Calculated properties

Task: estimate the PBEsol on HSE06 geometries result for Mo incorporated on the Al sublattice (MoAl) in 2H-aluminium nitride (charge +2, spin 1/2, about Cs symmetry, nucleus: Al with 4 N at 1.86 to 1.94 Å, 3.21 Å from the atom with the most spin, mean of 2 alike).
Answer: quadrupole coupling eQVzz/h of ²⁷Al 6.68 MHz and net spin on the atom (in its Voronoi cell) 0.010 electrons

Q: What does HISS give for a silicon vacancy near the interface of HfO2/SiO2 on Si0.5Ge0.5(001) coherently strained to Si (7.4 Å into the Si0.5Ge0.5 from interface 1, the upper (001) face of Si0.5Ge0.5 against SiO2, at a site bonded to 4 Si, Fermi level at the VBM of Si0.5Ge0.5, against Si) (remark: one site in one model; the defect moves or rebonds away from this site; its rebonding leaves an atom further out short of a bond; not checked against measurements)?
A: The formation energy (charge -2) is 4.54 eV.

Q: What does LAK on r2SCAN geometries give for an O atom (bonded to 4 Zn; 2.93 Å from the defect) at interstitial H (charge -1; as H on metal; nearest metals Zn at 1.7 Å, Zn at 1.7 Å, Zn at 2.6 Å, Zn at 2.7 Å and Zn at 3.0 Å) in amorphous In-Ga-Zn oxide (In:Ga:Zn = 2:1:3) (remark: such values missed their lab check; a learned potential made the glass; usually not the lowest form at this charge; includes a lasting rearrangement of the glass)?
A: The quadrupole coupling C_Q of ¹⁷O is 1.27 MHz.

Q: What does RPBE on r2SCAN+rVV10 geometries give for a shorted capacitor of polar (Pca21) Hf0.5Zr0.5O2 (001) between Ti-ended TiN(111) electrodes (8 cation planes thick, ordered alloy, rock-salt TiN strained to fit the film, abrupt single-domain model, polarization counted from cubic fluorite, with Zr in place of all the outermost cations at its top interface, polarized toward the top interface) (remark: not checked against measurements; electrons in the film probably pin an interface's barrier; the reference film became distorted at an interface)?
A: The shift of the top interface's electron barrier from the stoichiometric interface's is -0.01 eV.

Q: What does HSE06 (partly with r2SCAN force constants) + T-matrix and Boltzmann transport give for Be on Ga's site in ZnInGaO4 [R3m] (ordered model, charge +1, no free-carrier scattering, 1e20 defects/cm³, averaged over directions) (remark: the same calculation in r2SCAN missed its lab check on dopants that give free carriers; the real, disordered material conducts heat much less well)?
A: The lattice thermal conductivity at 300 K (with only the defect's mass change) is 23.8 W/(m K).

Q: What does rev-vdW-DF2 give for NH adsorbed on the Rh(211) surface with 9.4 preadsorbed NH per nm² (cell cross-section 1.07 nm^2) (remark: this method missed its lab check on clean surfaces)?
A: The formation energy (against NH3(g) and H2(g)) is 1.11 eV and the change in adsorption energy from the clean surface (positive if weaker) is 1.35 eV.

Q: What does TASK on r2SCAN geometries give for InAlP2:Be (P-4m2, [Be] = 3.4×10²⁰ cm⁻³, 3.12% of Al sites) (chemically ordered alloy, periodic neutral impurities, r2SCAN lattice of the undoped host, spin-orbit coupling neglected) (remark: the same calculation in HSE06 missed its lab check)?
A: The optical effective mass of the holes is 0.582 m_e and the unscreened plasma energy is 0.897 eV.

Task: estimate the r2SCAN result for Li diffusion via vacancies in MoP (molybdenum monophosphide) [P-6m2] (on the Mo sublattice, in a pair with one Mo vacancy) (remark: a structure wasn't relaxed in its final electronic state).
Answer: Bader charge of Li (in the lowest state) 0.86 e, magnetic moment of Li (in the lowest state) 0 μB, relaxation volume (in the lowest state) -0.5 Å³, shortest Li-P distance (in the lowest state) 2.49 Å and shortest Li-Mo distance (in the lowest state) 3.16 Å

Q: What does r2SCAN+rVV10 give for a polar Pca2_1 Hf0.5Zr0.5O2(001) slab between the (110) faces of two molybdenum electrodes shorted together (t = 8 cation layers, ordered alloy, bcc Mo strained to film, monodomain, abrupt interfaces, P = 0 for cubic fluorite, +1/2 F per outermost cation at top interface, P down (away from top)) (remark: not checked against measurements)?
A: The out-of-plane electric field in the film (negative if it opposes the polarization) is 1.3 MV/cm.

Task: estimate the r2SCAN result for the bound He–vacancy pair, with the vacancy on the Nb site, in NbAl3 (niobium trialuminide) [I4/mmm] (He coordinated by 12 Al) (remark: rough, from a coarse k-mesh).
Answer: relaxation volume 0.8 Å³

Q: What does RPBE on r2SCAN geometries give for Sn diffusion via vacancies in N3 Nb4 [I4/mmm] (Nb sublattice, paired with V_Nb, rich limits at the elemental references or the onset of spontaneous vacancy formation, other compounds not considered) (remark: the same calculation in r2SCAN missed its lab check; diffusion in real samples may be far faster)?
A: The activation energy of diffusion with equilibrium vacancies (Nb-rich) is 4.20 eV and the activation energy of diffusion with equilibrium vacancies (N-rich) is 2.83 eV.

Task: estimate the HSE06 on r2SCAN geometries result for an O atom (bonded to 2 Ga and 1 Zn at 1.82 to 2.05 Å) in gallium zinc oxide (amorphous, 2 Ga per 1 Zn) (quenched structure 8, no defects) (remark: such values missed their lab check; a learned potential made the glass; the sign means little, as η is near 1).
Answer: quadrupole coupling C_Q of ¹⁷O 5.08 MHz